DFT results

r2SCAN+rVV10//rev-vdW-DF2 gives the reaction Rh(CH2CHCH2)3* + O* → Rh(CH2CHCH2)2* + CH2CH(CH2)O* on Rh(100) (remark: the same calculation in rev-vdW-DF2 missed its lab check; a bond is so stretched that an adsorbate may be little more than its pieces; the barrier may be far too high, as the path may not begin at the reactant's lowest pose; the path may not begin at the reactant's pose; DFT didn't follow the whole path) an activation barrier with respect to the separately adsorbed reactants of 1.18 eV.
rev-vdW-DF2 predicts that the reaction SiCH3* + H* → CH4* + Si* on Ni/Si-terminated NiSi(010) (axes b < a < c) (remark: this method missed its lab check) has an activation barrier with respect to the separately adsorbed reactants of 1.99 eV.
optB88-vdW//rev-vdW-DF2 gives the reaction ZrF4* + Si* → ZrF3* + SiF* on Si-terminated ZrSi2(021) (axes c < a < b) (remark: the same calculation in rev-vdW-DF2 missed its lab check; the saddle is only one stage's, and another may be higher; DFT didn't follow the whole path) an activation barrier with respect to the separately adsorbed reactants of 0.69 eV.
r2SCAN+rVV10//rev-vdW-DF2 gives the reaction TiF4* + H* → TiF3* + HF* on Si/Ti-terminated C54-TiSi2(131) (axes a < b < c) (remark: the same calculation in rev-vdW-DF2 missed its lab check; the saddle is only one stage's, and another may be higher; DFT didn't follow the whole path) an activation barrier with respect to the separately adsorbed reactants of 1.24 eV.
RPBE//rev-vdW-DF2 gives the reaction Ir(chd)* + O* → Ir* + cyclo[CH(O)CHCH2CH2CHCH]* on Ir(100) (chd: 1,3-cyclohexadiene) (remark: the saddle is only one stage's, and another may be higher; DFT didn't follow the whole path) an activation barrier with respect to the separately adsorbed reactants of 2.51 eV.
RPBE//rev-vdW-DF2 gives the reaction Al(CH3)3F* + WF5* → Al(CH3)2F* + W(CH3)F5* on W(110) (remark: a pose with a barely broken bond is lower; a lower path, on which other bonds change too, may exist; the path's real top is probably higher; a lower minimum lies just before the saddle; only an estimate, as no saddle converged; further bonds break past the saddle) an activation barrier with respect to the separately adsorbed reactants of 1.12 eV.
r2SCAN+rVV10//rev-vdW-DF2 predicts that the reaction MoCl₅* + H* -> MoCl₄* + HCl* on silicon-terminated Mo₃Si(110) precovered with 14.8 H/nm² (1.35 nm² cell) (remark: the same calculation in rev-vdW-DF2 missed its lab check on clean surfaces' barriers; the layer rearranges into a higher form than its reference, and a lower one may exist; only an estimate, as no saddle converged) has an activation barrier with respect to the separately adsorbed reactants of 1.48 eV.
r2SCAN+rVV10//rev-vdW-DF2 gives the reaction Ni(acac)* + H* → Ni* + Hacac* on Al-terminated NiAl(100) (Hacac: acetylacetone (enol), acac: acetylacetonate) (remark: the same calculation in rev-vdW-DF2 missed its lab check; the saddle is only one stage's, and another may be higher; DFT didn't follow the whole path; an earlier saddle may be higher) an activation barrier with respect to the separately adsorbed reactants of 2.06 eV.
rev-vdW-DF2 predicts that the reaction cyclo[CCH2CH2CHCCHCH2CH]* + O* → cyclo[CCHCH2CHCCHCH2CH]* + OH* on Pt(111) (remark: this method missed its lab check) has an activation barrier with respect to the separately adsorbed reactants of 1.40 eV.
optB88-vdW//rev-vdW-DF2 gives the reaction MoOCl4* + SiI3* → MoOCl3* + SiClI3* on Si-terminated hexagonal MoSi2(10-11) (remark: the same calculation in rev-vdW-DF2 missed its lab check; the surface itself rearranges; an adsorbate has partly split; the path may rise further; only an estimate, as no saddle converged; further bonds break past the saddle) an activation barrier with respect to the separately adsorbed reactants of 1.67 eV.
RPBE//rev-vdW-DF2 gives the reaction Ni(tmeda)Cl* + Al(C2H5)3Cl* → Ni(tmeda)(C2H5)Cl* + Al(C2H5)2Cl* on Al-terminated Ni2Al3(10-11) (tmeda: tetramethylethylenediamine) (remark: the path may rise further; only an estimate, as no saddle converged) an activation barrier with respect to the separately adsorbed reactants of 1.62 eV.
RPBE//rev-vdW-DF2 gives the reaction Co(tmeda)Cl* + AlH3Cl* → CoH(tmeda)Cl* + AlH2Cl* on Al/Co-terminated CoAl(110) (tmeda: tetramethylethylenediamine) (remark: a lower minimum lies just before the saddle; only an estimate, as no saddle converged; the top lies below the separated reactants or products) an activation barrier with respect to the separately adsorbed reactants of -0.10 eV.
RPBE//rev-vdW-DF2 gives the reaction Zr(CH3CH(CH2)CH3)CpCl2* + H* → ZrCpCl2* + CH3CH(CH3)CH3* on Al-terminated D023-ZrAl3(110) an activation barrier with respect to the separately adsorbed reactants of 0.37 eV.
rev-vdW-DF2 predicts that the Langmuir–Hinshelwood step Al(CH₃)₃* + NiCl₂* → Al(CH₃)₃Cl* + NiCl* on Ni(111) (remark: this method missed its lab check; only an estimate, as no saddle converged) has an activation barrier with respect to the separately adsorbed reactants of 0.50 eV.
optB88-vdW//rev-vdW-DF2 predicts that the reaction HfI4* + SiCl3* → HfI3* + SiCl3I* on Si-terminated HfSi(210) (axes b < c < a) (remark: the same calculation in rev-vdW-DF2 missed its lab check; close to its periodic image, so may depend on the cell's size; the barrier may be too low, as DFT didn't follow the whole path; a much lower path may exist) has an activation barrier with respect to the separately adsorbed reactants of 1.63 eV.
rev-vdW-DF2 predicts that the reaction HfCp2NCl* + H* → HfCp2N* + HCl* on Hf/N-terminated HfN(100) (remark: this method missed its lab check; a much lower path may exist; only an estimate, as no saddle converged; a reactant or product has no intact minimum) has an activation barrier with respect to the separately adsorbed reactants of 3.41 eV.